Within r²SCAN+SOC, La<sub>2</sub>Ir<sub>2</sub>Ni (C2/m, No. 12) is found to have a density of states within about 0.4 eV of the Fermi level of 0.613 states/eV per atom. NbW<sub>3</sub>Co<sub>8</sub> (P-4m2, No. 115) was studied in r2SCAN, where its density of states within about 0.4 eV of the Fermi level equals 1.038 states/eV per atom, its spin polarisation near the Fermi level equals -23.16 %, its largest spin moment on one atom equals 1.873 μB and its energy of mixing from NbCo2 and WCo2 in the Fd-3m structure equals -21.60 meV/atom. Within HSE06, a Cl atom occupying a C lattice site in V<sub>2</sub>GaC MAX phase (site fraction 1/8) is found to have a density of states within about 0.4 eV of the Fermi level of 0.412 states/eV per atom. A neutral As vacancy in InB3P2As2 (Amm2) (72-atom cell) was studied in GAM, where its density of states within about 0.4 eV of the Fermi level equals 0.140 states/eV per atom. Within r2SCAN, AgSnZnMnSe<sub>4</sub> (C2, No. 5) is found to have a density of states within about 0.4 eV of the Fermi level of 0.163 states/eV per atom, a spin polarisation near the Fermi level of -38.46 % and a largest spin moment on one atom of 4.198 μB. A neutral Pt-site vacancy (site 1 of 2) in NbPt<sub>3</sub> (I4/mmm, No. 139) (36 atoms/cell) was studied in r2SCAN, where its density of states within about 0.4 eV of the Fermi level equals 0.511 states/eV per atom. Within HSE06, a Hf atom occupying a Zr lattice site (16-fold site) in Zr<sub>4</sub>CuN<sub>2</sub> (P2<sub>1</sub>/m, No. 11) (site fraction 1/16) is found to have a density of states within about 0.4 eV of the Fermi level of 0.331 states/eV per atom. Within r2SCAN, a Zn atom occupying a Mn lattice site in CsCl-type NiMn (12.5% Zn-doped) is found to have a density of states within about 0.4 eV of the Fermi level of 0.457 states/eV per atom, a spin polarisation near the Fermi level of -35.40 %, a net spin moment of the cell of 32.98 μB and a largest spin moment on one atom of 3.754 μB.